Computed values

cubic Cu (Fm-3m), (111) cleavage through a layer of interstitial H, 18.09 H atoms/nm² (1 per primitive in-plane cell), charge-neutral supercell, cleaved between atomic layers 2.06 Å apart | r²SCAN+rVV10 on r²SCAN geometries | change in the relaxed work of separation per H atom (its segregation energy from the crystal to the new surface, negative if it embrittles) -0.63 eV | relative change in the relaxed work of separation (from the pure crystal's) -49.3 %
Ru (P63/mmc), cleavage through a sheet of interstitial H in the (0001) plane, 3.95 H per nm² or 1 per 4 primitive cells of the plane, neutral cell, cut between atomic planes 2.13 Å apart | r²SCAN+rVV10 on r²SCAN geometries | change in the relaxed work of separation per H atom (its segregation energy from the crystal to the new surface, negative if it embrittles) -0.98 eV | relative change in the relaxed work of separation (from the pure crystal's) -9.4 %
cubic Al (Fm-3m), (111) cleavage through a layer of interstitial H, 29.04 H atoms/nm² (2 per primitive in-plane cell), charge-neutral supercell, cleaved between atomic layers 2.30 Å apart | r²SCAN+rVV10 on r²SCAN geometries (remark: the guests by themselves already part the crystal) | change in the relaxed work of separation per H atom (its segregation energy from the crystal to the new surface, negative if it embrittles) -0.51 eV | relative change in the relaxed work of separation (from the pure crystal's) -106.7 %
GaAs (F-43m), cleavage through a sheet of interstitial H in the (110) plane, 8.8 H per nm² or 2 per primitive cell of the plane, neutral cell, cut between atomic planes 2.00 Å apart, with Ga and As outermost on both sides | HSE06 on r²SCAN geometries (remark: not checked against measurements; the guests' form in the crystal is probably only metastable) | change in the relaxed work of separation per H atom (its segregation energy from the crystal to the new surface, negative if it embrittles) -0.67 eV | relative change in the relaxed work of separation (from the pure crystal's) -70.3 % | relaxed work of separation (both faces together) 0.397 J/m²